Simulation summary

compound, symmetry, theory, shear modulus [GPa], Young's modulus [GPa], measured
Mg12S11Te, No. 47, DFT-r2SCAN, 53, 130, -
TlCa3InTe4, P3m1, DFT-r2SCAN, 20, 48, -
O5VW, No. 2, r2SCAN+U, 56, 148, -
Li2O5Te2, No. 60, DFT-r2SCAN, 23, 55, -
BiGaSn2, No. 122, DFT-r2SCAN, 21, 55, -
BaCNNb, No. 129, DFT-r2SCAN, 41, 106, -
CuIrNi6, No. 225, DFT-r2SCAN, 101, 263, -
CuGaTe2, No. 33, r2SCAN+rVV10, 28, 72, "CuGaTe2 (chalcopyrite, I-42d): Young's modulus 60.4 GPa (ultrasound)"
CaCu5O12V2, No. 201, DFT-r2SCAN, 83, 219, -
Y4Hf3O12, P-1, DFT-r2SCAN, 85, 220, -
B24SbAs23, P31m, r2SCAN+rVV10, 137, 311, -
Hf9Ta7N24, R3, DFT-r2SCAN, 119, 310, -
Mn2SiW, No. 225, r2SCAN+rVV10, 162, 412, -
MgN5Ti4, No. 87, DFT-r2SCAN, 205, 491, -
CrLaO6Te, No. 163, DFT-r2SCAN, 59, 157, -
N28Ti27, No. 164, DFT-r2SCAN, 198, 485, -
F16Ge3MoO2Te3, No. 1, r2SCAN+rVV10, 9, 25, -
Na4B3C21, Amm2, DFT-r2SCAN, 88, 216, -
B14CdSbTi8, No. 156, DFT-r2SCAN, 143, 342, -
Lu2O2Te, No. 38, DFT-r2SCAN, 33, 88, -
half-Heusler LiZnAs, F-43m, DFT-r2SCAN, 47, 112, -
AlAu, No. 14, DFT-r2SCAN, 25, 70, -
CuInTeS, I212121, r2SCAN+rVV10, 23, 61, -
MoN12Nb7, No. 6, DFT-r2SCAN, 183, 461, -
K2S6Ta3, No. 193, DFT-r2SCAN, 39, 99, -
Ba2Zn(BO3)2, C2/m, DFT-r2SCAN, 32, 85, -
BaN2Ti, No. 129, r2SCAN+rVV10, 50, 131, -
LuO9Sb3, No. 11, DFT-r2SCAN, 92, 231, -
CrMnN2, No. 123, DFT-r2SCAN, 160, 394, -
Mn40Fe15B, P1, DFT-r2SCAN, 47, 118, -
S5Se3Sn4, No. 160, DFT-r2SCAN, 27, 67, -
O12V5, No. 2, r2SCAN+U, 25, 63, -